Calculated properties

Q: What does r2SCAN give for Sc3O2N in Immm?
A: The plasma frequency is 5.98 eV, the rms Fermi velocity is 7.12 ×10⁵ m/s, the resistivity times mean free path is 10.1 ×10⁻¹⁶ Ω m², the lowest plasma frequency is 5.21 eV, the highest plasma frequency is 6.69 eV and the resistivity times mean free path along best axis is 8.33 ×10⁻¹⁶ Ω m².

Task: estimate the r2SCAN+rVV10 result for Ca3N in P63/mcm.
Answer: plasma frequency 3.25 eV, rms Fermi velocity 5.09 ×10⁵ m/s, resistivity times mean free path 24.1 ×10⁻¹⁶ Ω m², lowest plasma frequency 2.74 eV, highest plasma frequency 4.08 eV and resistivity times mean free path along best axis 16.0 ×10⁻¹⁶ Ω m²

Q: What does r2SCAN give for La2NiGe in Pnma?
A: The plasma frequency is 1.60 eV, the rms Fermi velocity is 2.09 ×10⁵ m/s, the resistivity times mean free path is 43.2 ×10⁻¹⁶ Ω m², the lowest plasma frequency is 1.43 eV, the highest plasma frequency is 1.75 eV and the resistivity times mean free path along best axis is 38.3 ×10⁻¹⁶ Ω m².

Q: What does r2SCAN give for Mg2InGa5 in Pbam?
A: The plasma frequency is 8.30 eV, the rms Fermi velocity is 12.3 ×10⁵ m/s, the resistivity times mean free path is 9.35 ×10⁻¹⁶ Ω m², the lowest plasma frequency is 8.16 eV, the highest plasma frequency is 8.45 eV and the resistivity times mean free path along best axis is 8.83 ×10⁻¹⁶ Ω m².

Task: estimate the r2SCAN result for Sr2LaSi4 in Immm.
Answer: plasma frequency 3.16 eV, rms Fermi velocity 4.44 ×10⁵ m/s, resistivity times mean free path 23.4 ×10⁻¹⁶ Ω m², lowest plasma frequency 2.32 eV, highest plasma frequency 4.11 eV and resistivity times mean free path along best axis 15.1 ×10⁻¹⁶ Ω m²

Q: What does r2SCAN give for CaAu6Zn4 in P-6m2?
A: The plasma frequency is 5.61 eV, the rms Fermi velocity is 8.15 ×10⁵ m/s, the resistivity times mean free path is 13.4 ×10⁻¹⁶ Ω m², the lowest plasma frequency is 5.61 eV, the highest plasma frequency is 5.62 eV and the resistivity times mean free path along best axis is 12.9 ×10⁻¹⁶ Ω m².

Task: estimate the r2SCAN+rVV10 result for Co2SnTa4Se12 in C2/m.
Answer: plasma frequency 1.12 eV, rms Fermi velocity 3.05 ×10⁵ m/s, resistivity times mean free path 143 ×10⁻¹⁶ Ω m², lowest plasma frequency 0.26 eV, highest plasma frequency 1.90 eV and resistivity times mean free path along best axis 52.3 ×10⁻¹⁶ Ω m²

Task: estimate the r2SCAN result for MgAgGa4 in P2/m.
Answer: plasma frequency 8.61 eV, rms Fermi velocity 12.4 ×10⁵ m/s, resistivity times mean free path 8.59 ×10⁻¹⁶ Ω m², lowest plasma frequency 7.84 eV, highest plasma frequency 9.20 eV and resistivity times mean free path along best axis 7.80 ×10⁻¹⁶ Ω m²